Computed values

The recoil ejection of Cl from the surface of Si(100)-(2×1), with one H on each dimer atom, then modified (H replaced by Cl: 5.1 per nm²) (kick along the outward normal to the Cl atom, which has 1 Cl-Si bond to the surface and is outermost, 1.18 nm² cell at 0 K) was studied in HSE06 on r²SCAN geometries (remark: the same calculation in r2SCAN missed its lab check on differences between elements' cohesive energies), where its E_removal (neutral Cl to infinite separation, unrelaxed) equals 4.09 eV.